DFT results

r2SCAN run on triclinic PdP₃O₉ (P1̄, triclinic) finished: magnetic moment per atom = 0.1 μB per atom